DFT results

According to r²SCAN, HfZr3 (P63/mmc) has a shear modulus of elasticity of 46.7 GPa, a Young's modulus of elasticity of 121 GPa, a lateral contraction ratio ν of 0.30, a ρ_calc of 8.08 g/cm3, a bulk modulus of elasticity of 98.9 GPa and a universal anisotropy index A^U of 0.07.

At the r²SCAN level, AlZn7 (P-6m2) shows a B0 of 78 GPa.

At the r²SCAN level, AgAuPdPt (R3m) shows a ħω_p of 5.86 eV, a Fermi velocity vF (rms) of 5.93 ×10⁵ m/s, a product of electrical resistivity ρ and carrier mean free path λ of 9.19 ×10⁻¹⁶ Ω m², a plasma frequency along the direction where it is lowest of 4.69 eV, a ħω_p (max) of 6.37 eV and an electrical resistivity times electron mean free path (ρ·λ) for transport along the best axis of 7.29 ×10⁻¹⁶ Ω m².

According to r²SCAN, FeHfTi (Imma) has an interband ε2 at 3 eV of 15 and an interband ε2 at 5 eV of 7.8.